compound, symmetry, theory, energy relative to the composition-weighted average of CsLiSnCl₆ and CsLiSnBr₆ in their P312 forms [meV/atom]
CsLiSnBr4Cl2, C2, r2SCAN+D3(BJ), -1.529